DFT results

We ran r2SCAN on cubic CuIr2Te4 (Fd-3m, cubic) and found that its plasma energy is 2.27 eV, its root-mean-square Fermi velocity is 2.77 ×10⁵ m/s and its ρ·λ is 28.5 ×10⁻¹⁶ Ω m².
When tetragonal Y8InSn5 (I-4, tetragonal) is calculated with r2SCAN, the plasma energy is 1.71 eV, the root-mean-square Fermi velocity is 2.26 ×10⁵ m/s, the ρ·λ is 50.5 ×10⁻¹⁶ Ω m², the lowest free-carrier plasma energy is 1.59 eV, the max. plasma freq. is 1.77 eV and the resistivity scaling figure of merit ρλ for the best axis is 49.1 ×10⁻¹⁶ Ω m².
When CaPt2Sn2 (P4/nmm) is calculated with r2SCAN, the plasma energy is 4.96 eV, the root-mean-square Fermi velocity is 7.23 ×10⁵ m/s, the ρ·λ is 14.8 ×10⁻¹⁶ Ω m², the lowest free-carrier plasma energy is 3.10 eV, the max. plasma freq. is 5.66 eV and the resistivity scaling figure of merit ρλ for the best axis is 11.1 ×10⁻¹⁶ Ω m².
We ran r2SCAN on orthorhombic Ca3Rh3Si2 (Pnma, orthorhombic) and found that its plasma energy is 2.61 eV, its root-mean-square Fermi velocity is 3.37 ×10⁵ m/s, its ρ·λ is 26.6 ×10⁻¹⁶ Ω m², its lowest free-carrier plasma energy is 1.73 eV, its max. plasma freq. is 3.71 eV and its resistivity scaling figure of merit ρλ for the best axis is 14.8 ×10⁻¹⁶ Ω m².
When monoclinic Sc6Zr3In (P21/m, monoclinic) is calculated with r2SCAN, the plasma energy is 1.79 eV, the root-mean-square Fermi velocity is 1.91 ×10⁵ m/s, the ρ·λ is 32.4 ×10⁻¹⁶ Ω m², the lowest free-carrier plasma energy is 0.95 eV, the max. plasma freq. is 2.72 eV and the resistivity scaling figure of merit ρλ for the best axis is 14.9 ×10⁻¹⁶ Ω m².
We ran r2SCAN on monoclinic Sc5S6 (C2/m, monoclinic) and found that its plasma energy is 4.19 eV, its root-mean-square Fermi velocity is 5.52 ×10⁵ m/s, its ρ·λ is 16.1 ×10⁻¹⁶ Ω m², its lowest free-carrier plasma energy is 3.75 eV, its max. plasma freq. is 4.73 eV and its resistivity scaling figure of merit ρλ for the best axis is 13.0 ×10⁻¹⁶ Ω m².
We ran r2SCAN on trigonal BaCaCu2Ga2 (P-3m1, trigonal) and found that its plasma energy is 4.46 eV, its root-mean-square Fermi velocity is 5.21 ×10⁵ m/s, its ρ·λ is 14.1 ×10⁻¹⁶ Ω m², its lowest free-carrier plasma energy is 2.01 eV, its max. plasma freq. is 5.28 eV and its resistivity scaling figure of merit ρλ for the best axis is 10.2 ×10⁻¹⁶ Ω m².
We ran r2SCAN on Fe2PdPt3 (Fddd) and found that its plasma energy is 4.57 eV, its root-mean-square Fermi velocity is 4.76 ×10⁵ m/s, its ρ·λ is 13.7 ×10⁻¹⁶ Ω m², its lowest free-carrier plasma energy is 4.34 eV, its max. plasma freq. is 4.85 eV and its resistivity scaling figure of merit ρλ for the best axis is 12.2 ×10⁻¹⁶ Ω m².
When orthorhombic La4Pt3Si (Pmm2, orthorhombic) is calculated with r2SCAN, the plasma energy is 3.44 eV, the root-mean-square Fermi velocity is 4.20 ×10⁵ m/s, the ρ·λ is 18.7 ×10⁻¹⁶ Ω m², the lowest free-carrier plasma energy is 1.81 eV, the max. plasma freq. is 4.33 eV and the resistivity scaling figure of merit ρλ for the best axis is 12.6 ×10⁻¹⁶ Ω m².
When tetragonal LaCu2GaSi (I4mm, tetragonal) is calculated with r2SCAN, the plasma energy is 5.48 eV, the root-mean-square Fermi velocity is 7.44 ×10⁵ m/s, the ρ·λ is 12.8 ×10⁻¹⁶ Ω m², the lowest free-carrier plasma energy is 5.14 eV, the max. plasma freq. is 6.09 eV and the resistivity scaling figure of merit ρλ for the best axis is 11.1 ×10⁻¹⁶ Ω m².
We ran r2SCAN on orthorhombic CaAg2Ga6 (Immm, orthorhombic) and found that its plasma energy is 4.79 eV, its root-mean-square Fermi velocity is 6.89 ×10⁵ m/s, its ρ·λ is 16.4 ×10⁻¹⁶ Ω m², its lowest free-carrier plasma energy is 4.47 eV, its max. plasma freq. is 5.12 eV and its resistivity scaling figure of merit ρλ for the best axis is 14.1 ×10⁻¹⁶ Ω m².
We ran r2SCAN on PtRh5Te8 (F-43m) and found that its plasma energy is 2.25 eV, its root-mean-square Fermi velocity is 2.80 ×10⁵ m/s and its ρ·λ is 32.5 ×10⁻¹⁶ Ω m².